Computed values

According to SCAN, In1 Sb1 Te3 (Immm) (remark: doubtful) has a density of states within about 0.2 eV of the Fermi level of 0.371 states/eV per atom.

At the r2SCAN+rVV10 level, B1 N2 Sc1 (P6̄m2) shows a density of states within about 0.2 eV of the Fermi level of 0.431 states/eV per atom and a mean Fermi velocity of 1.809 10⁵ m/s.

At the LDA level, Ge2 Sb1 Te5 V1 (P3m1) ((0001)-plane biaxial strain: +1.6%, cell clamped out of plane) shows a density of states within about 0.2 eV of the Fermi level of 0.453 states/eV per atom, a spin polarisation near the Fermi level of 91.69 % and a largest spin moment on one atom of 1.986 μB.

At the PBEsol level, GeSi4C4Sn (Imm2) (+1.5% biaxial strain in the (001) plane) (remark: doubtful: the k-mesh, or the interpolation on it, may be too coarse) shows a density of states within about 0.2 eV of the Fermi level of 0.137 states/eV per atom.

According to PBEsol, K1 P4 Sc3 V1 (P4̄3m) (ε_biax = +1.2% in the (001) plane) has a density of states within about 0.2 eV of the Fermi level of 1.092 states/eV per atom, an energy relative to the unstrained cell of 1.228 meV/atom and a mean in-plane stress, positive in tension of 0.669 GPa.

According to LDA, Nb1 S3 Te1 W1 (P3m1) has a density of states within about 0.2 eV of the Fermi level of 0.463 states/eV per atom.

According to PBEsol, ordered W₀.₂₅Mo₀.₇₅C (Imm2) (shear strain of +1.5% between the [001] and [010] directions) has a density of states within about 0.2 eV of the Fermi level of 0.195 states/eV per atom, an energy relative to the unstrained cell of 2.047 meV/atom and a shear stress of 4.287 GPa.

At the LAK level, As1 O1 Sb1 Zn1 (P4/nmm) (under 3 GPa pressure) shows a density of states within about 0.2 eV of the Fermi level of 0.087 states/eV per atom.